DFT results

LiMgSeI in R3m was studied in PBEsol+D3, where its cell volume per atom equals 27.4 Å^3/atom.

Within PET-OMAD-S+D3(BJ) (machine-learned potential), RbKSe in P42/mmc is found to have an elastic stiffness constant C44 of 5.76 GPa, a νH of 0.359, an isotropic aggregate VP of 3.078 km/s, a shear sound speed (polycrystalline) of 1.445 km/s and a Debye temperature from elastic constants of 145.0 K.